tungsten trioxide (WO$_{3}$) (P6$_{3}$22, #182) was studied in PBEsol (remark: doubtful: two programs disagree under PBEsol), where its median of the energy distribution of optical transitions equals 3.775 eV.
ZnN6 (C2) (at 6 GPa) was studied in r2SCAN+D4, where its median of the energy distribution of optical transitions equals 6.176 eV.
CaAgSb (Pnma) (+1.5% biaxial strain in the (001) plane, other dimensions held) was studied in MVS, where its median of the energy distribution of optical transitions equals 3.305 eV.
Within PBEsol, hafnium oxide (HfO$_{2}$) (Pa-3, #205) is found to have a median of the energy distribution of optical transitions of 8.193 eV.
Within r2SCAN, K1 Nb3 O9 Rb2 (P3m1, #156) (at 12 GPa) is found to have a median of the energy distribution of optical transitions of 6.106 eV.
Within PBEsol, Cr1 O8 Si1 Y2 (I-4, #82) (at 6 GPa) is found to have a median of the energy distribution of optical transitions of 4.914 eV.
Lu2O3 (Cmcm) was studied in r2SCAN, where its median of the energy distribution of optical transitions equals 9.450 eV.
Within G0W0+BSE, yttrium(III) selenide (Y$_{2}$Se$_{3}$) (P-3m1, #164) is found to have a median of the energy distribution of optical transitions of 4.805 eV.
HfS2 (P-6m2) was studied in LDA, where its median of the energy distribution of optical transitions equals 4.132 eV.
Within PBEsol, MgHg2S3 (Cc) is found to have a median of the energy distribution of optical transitions of 4.298 eV.
Within r2SCAN, La2 O6 Pb1 Sr1 (R-3, #148) (using the CaLa$_{2}$PbO$_{6}$ cell parameters) is found to have a median of the energy distribution of optical transitions of 8.368 eV.
Cd2BiSbO6 (R-3) was studied in r2SCAN, where its median of the energy distribution of optical transitions equals 6.843 eV.